Simulation summary

Formula & Symmetry & System & Method & Remark & Result \\
\hline
Rb₂NaInF₆ & I4/m, no. 87 & +1.2% biaxial strain in the (110) plane & DFT (r2SCAN) & doubtful & strain-induced change in total energy 1.344 meV per atom; average in-plane normal stress (+ tensile, − compressive) 1.071 GPa \\
RbBaHgSb & F-43m, no. 216 & - & DFT-PBEsol & - & elastic constant C44 18.63 GPa; νH 0.244; polycrystalline longitudinal elastic wave velocity vl 2.667 km/s; polycrystalline transverse sound velocity 1.551 km/s; Debye temperature (elastic) 155.5 K \\
Sn3SiGe4 & Pmm2 & - & DFT-PBEsol & - & density of states within about 0.2 eV of the Fermi energy 0.087 states/eV per atom \\
AgZnVO₄ & I-4, no. 82 & +1.6% biaxial strain in the (100) plane & TASK & - & calculated band-gap energy 2.93 eV \\
Sc2ZnGeO6 & R-3 & - & DFT-PBEsol & - & calculated Eg (direct) 3.849 eV \\
BaLiN & I4mm, no. 107 & - & hybrid DFT (HSE06) & - & calculated Eg (direct) 1.889 eV; harmonic average of the effective mass of holes over crystal directions 0.751 m_e \\
TiHfSi2 & Pmc21 & - & DFT (r2SCAN) & - & bulk resistivity at room temperature 21.7 μΩ·cm \\
LiO & P4₂/mnm, no. 136 & at 12 GPa & DFT-PBEsol & - & static dielectric constant 9.9 \\
Li2SOH2 & Pmn21 & - & MACE-MPA-0 (machine-learned potential) & - & polycrystalline transverse sound velocity 3.230 km/s; Debye temperature (elastic) 469.6 K \\
Mg₄Pt₃AuGa₂ & C2, no. 5 & +3% biaxial strain in the (001) plane, other dimensions held & PET-OMAD-S (machine-learned potential) & without LO-TO splitting & top zone-centre optical mode 258 cm⁻¹ \\
TaRu₂ & P6₃/mmc, no. 194 & - & DFT-PBEsol & - & V/N 14.8 A^3/atom \\
CrRh₄ & I4/m, no. 87 & - & DFT (r2SCAN) & - & unit cell dimension a 5.987 Å; unit-cell edge length c 3.805 Å; volumetric mass density 11.29 g/cm3; average nearest-neighbor distance 2.668 Å \\